DFT results

compound & symmetry & case & functional & remark & result & expt. \\
\hline
AlCa$_{2}$Sr & P4/mmm, #123 & - & DFT (PBEsol) & - & electronic DOS in a window of about ±0.2 eV centered on the Fermi energy 0.949 states/eV per atom; average Fermi velocity 3.607 10⁵ m/s; VRH shear modulus G 13.36 GPa; VRH-averaged elastic modulus E 33.32 GPa; elastic constant C$_{11}$ 37.94 GPa; elastic constant C$_{12}$ 10.73 GPa & - \\
ordered Si$_{0.5}$Ge$_{0.375}$Sn$_{0.125}$ & Cmm2, #35 & neutral Ge vacancy defect (VGe) (next to 1 Ge, 2 Si and 1 Sn), 32-atom cell, from the pure elements & DFT (PBEsol) & - & defect formation energy 2.13 eV & - \\
Co$_{9}$GdSi$_{2}$ & I4$_{1}$/amd, #141 & substitutional Fe impurity at the Co site (FeCo) (12-fold site), 1 in 18 & SevenNet-0 (machine-learned potential) & - & ΔE$_{sub}$ -0.09 eV & - \\
SiO2 & Pmma & - & RS-DDH & - & calculated largest energy gap near the Fermi level 10.22 eV; calculated HOMO-LUMO energy gap ΔE$_{HL}$ 10.22 eV & SiO2 (phase not stated): band gap = 9.0 eV (indirect) \\
Mg3TiRh4 & R-3m & (11-20) surface, 10.9 Å film & r²SCAN+D3(BJ) & - & work function φ 4.23 eV & - \\
Ga$_{2}$Zn$_{4}$Y (110) & Cmmm, #65 & 3.9 Å film & DFT (PBEsol) & - & work function φ 4.39 eV & - \\
CaBa$_{2}$S$_{3}$ & P$\bar{3}$m1, #164 & substitutional As impurity at the S site (AsS) (next to 3 Ba and 3 Ca), 1 in 12 & DFT (PBEsol) & - & net spin magnetic moment per cell 1 Bohr magnetons; maximum spin magnetic moment on a single atom 0.432 Bohr magnetons & - \\
Fe$_{4}$Mn$_{3}$ (101) & I4/mmm, #139 & 8.2 Å film & r²SCAN+rVV10 & doubtful: it includes the strain energy of another functional's geometry & specific surface energy 1.88 J/m2 & - \\
La$_{8}$Sb$_{2}$Se$_{5}$S & Cm, #8 & far pair & r²SCAN+SOC & - & electronic DOS in a window of about ±0.4 eV centered on the Fermi energy 0.565 states/eV per atom & - \\
cubic cesium silver iron chloride (110) & - & 7.1 Å film & hybrid DFT (HSE06) & not the ground state & E$_{vac}$ − E$_{CBM}$ 4.74 eV & - \\
Ca$_{4}$H$_{7}$F & P$\bar{4}$3m, #215 & - & DFT (LDA) & doubtful: it includes the strain energy of another functional's geometry & mixing enthalpy with respect to Fm$\bar{3}$m CaF$_{2}$ and Fm$\bar{3}$m CaH$_{2}$ -1.110 meV per atom & - \\
InRh$_{3}$ & I4/mmm, #139 & - & rev-vdW-DF2 & - & electronic DOS in a window of about ±0.2 eV centered on the Fermi energy 1.054 states/eV per atom; average Fermi velocity 1.894 10⁵ m/s & - \\
ZnAg$_{2}$La$_{5}$ & I4/mcm, #140 & neutral La antisite on the Ag site (LaAg), 32-atom cell, from the pure elements & DFT (LDA) & doubtful: it includes the strain energy of another functional's geometry & defect formation energy 0.65 eV & - \\
CoTi$_{6}$S$_{2}$ & P31m, #157 & - & DFT (LDA) & - & electronic DOS in a window of about ±0.4 eV centered on the Fermi energy 0.812 states/eV per atom & - \\
Ti$_{4}$MgS$_{8}$ & R$\bar{3}$m, #166 & substitutional N impurity at the S site (NS) (3-fold site), 1 in 32 & GFN1-xTB (tight binding) & - & electronic DOS in a window of about ±0.4 eV centered on the Fermi energy 1.837 states/eV per atom & - \\
Ge5Si & C2/m & (100) surface, 11.9 Å film, hydrogen-capped & DFT (r2SCAN) & - & surface energy referenced to the bulk and molecular H$_{2}$ 0.304 J/m2 & - \\